Within r²SCAN, HfTaV2Ge2 (P4mm) is found to have a density of states within about 0.4 eV of the Fermi energy of 0.437 states/eV per atom.

AuPt3Ru2V2 (Fmmm) was studied in GGA-PBEsol, where its density of states within about 0.4 eV of the Fermi energy equals 0.975 states/eV per atom, its spin polarization near EF equals 28.35 %, its Voigt–Reuss–Hill shear modulus equals 142.7 GPa, its Hill-averaged Young's modulus equals 365.2 GPa, its Γ-point frequency of the computational cell's topmost phonon branch equals 244.5 cm⁻¹ and its largest atomic spin magnetic moment equals 0.601 μB.

Within GGA-PBEsol, MnNb2Ta2 (Fmmm) (remark: doubtful: it relaxed to a cell whose proportions differ from the given one's by over 8%) is found to have a density of states within about 0.4 eV of the Fermi energy of 0.877 states/eV per atom.

Within r²SCAN, MoW2TiSi8 (Pmmm) is found to have a density of states within about 0.4 eV of the Fermi energy of 0.232 states/eV per atom.

Ni4LiCu (P2/m) was studied in r²SCAN+rVV10, where its density of states within about 0.4 eV of the Fermi energy equals 0.869 states/eV per atom, its spin polarization near EF equals -64.13 %, its largest atomic spin magnetic moment equals 0.673 μB and its mixing enthalpy with respect to P-3m1 Ni2Cu and P-3m1 Ni2Li equals -23.01 meV/atom.

TaW3Si8 (Pmmm) was studied in GGA-PBEsol, where its density of states within about 0.4 eV of the Fermi energy equals 0.212 states/eV per atom, its Voigt–Reuss–Hill shear modulus equals 177.8 GPa, its Hill-averaged Young's modulus equals 421.0 GPa, its Poisson's ratio from the Hill-averaged bulk and shear moduli equals 0.184, its polycrystalline longitudinal elastic wave velocity vl equals 6.864 km s⁻¹ and its isotropic aggregate VS equals 4.273 km s⁻¹.

Within r²SCAN+D3(BJ), Mo2ReS5Te (Cm) is found to have a density of states within about 0.4 eV of the Fermi energy of 0.481 states/eV per atom and a Γ-point frequency of the computational cell's topmost phonon branch of 412.5 cm⁻¹.

Pt3WMo2Nb6 (Immm) was studied in HSE (remark: doubtful: the cells may differ in a second way, such as a distortion that only some of them made, so their differences needn't come from the stated change), where its density of states within about 0.4 eV of the Fermi energy equals 0.750 states/eV per atom and its Γ-point frequency of the computational cell's topmost phonon branch equals 241.8 cm⁻¹.

Within r²SCAN, NiMnCr4Se8 (F-43m) (remark: doubtful: the run may have ended in a false, metastable or unconverged electronic or spin state) is found to have a density of states within about 0.4 eV of the Fermi energy of 0.279 states/eV per atom and a spin polarization near EF of 96.53 %.

Co3Mo (Pm-3m) was studied in r²SCAN, where its density of states within about 0.4 eV of the Fermi energy equals 0.749 states/eV per atom, its spin polarization near EF equals 14.90 %, its Γ-point frequency of the computational cell's topmost phonon branch equals 282.7 cm⁻¹ and its largest atomic spin magnetic moment equals 0.528 μB.

Within AM05, Au2Y2Te (Amm2) is found to have a density of states within about 0.4 eV of the Fermi energy of 0.828 states/eV per atom.

IrMnMoGe (Imm2) was studied in r²SCAN (remark: doubtful), where its density of states within about 0.4 eV of the Fermi energy equals 0.329 states/eV per atom, its spin polarization near EF equals 69.89 %, its Γ-point frequency of the computational cell's topmost phonon branch equals 262.2 cm⁻¹ and its largest atomic spin magnetic moment equals 3.265 μB.

MnBiSbO6 (P312) was studied in DFT-LDA, where its density of states within about 0.4 eV of the Fermi energy equals 0.235 states/eV per atom, its spin polarization near EF equals 43.33 % and its largest atomic spin magnetic moment equals 2.761 μB.

Cu2PtNiSr4P4 (Imm2) (+1% (001) biaxial strain) was studied in HSE (remark: doubtful), where its density of states within about 0.4 eV of the Fermi energy equals 0.192 states/eV per atom.

Within DFT-LDA, SnMo5 (P2/m) is found to have a density of states within about 0.4 eV of the Fermi energy of 0.833 states/eV per atom.

Within GGA-PBEsol, Al3ScB8 (P6/mmm) is found to have a density of states within about 0.4 eV of the Fermi energy of 0.170 states/eV per atom, a Γ-point frequency of the computational cell's topmost phonon branch of 980.5 cm⁻¹ and a mixing enthalpy with respect to P6/mmm ScB2 and P6/mmm AlB2 of 7.225 meV/atom.